Computed values

tungsten rhenium sulfide (WReS<sub>4</sub>) in #59, isolated sheet, 1L; HSEsol; E<sub>vac</sub> − E<sub>F</sub>: 4.48 eV
(001)-oriented intermetallic Pd<sub>2</sub>Al surface in #62, film thickness 15.6 Å; r2SCAN+rVV10; E<sub>vac</sub> − E<sub>F</sub>: 4.54 eV
In2Ge in Fm-3m, (110) surface, 4.8 Å film; PBEsol; E<sub>vac</sub> − E<sub>F</sub>: 4.27 eV
HfSn4SSe9, Al substituting for Sn (site 2 of 4) in a sheet, 25% Al; LDA; E<sub>vac</sub> − E<sub>F</sub>: 6.27 eV
magnesium manganese germanide (MgMnGe), (100) surface slab, ~8 Å thick; LDA; E<sub>vac</sub> − E<sub>F</sub>: 4.45 eV
cobalt zinc silicide (Co<sub>2</sub>ZnSi) in #123, (110) facet, film thickness 11.4 Å; HSE06; E<sub>vac</sub> − E<sub>F</sub>: 4.68 eV
(11-20)-oriented CsMoTeO<sub>6</sub> surface in #149, film thickness 8.0 Å; HSE06; E<sub>vac</sub> − E<sub>F</sub>: 6.04 eV
zirconium titanium nitride (Zr<sub>3</sub>TiN<sub>4</sub>) in #139, (100) facet, film thickness 11.2 Å; optB88-vdW; E<sub>vac</sub> − E<sub>F</sub>: 2.51 eV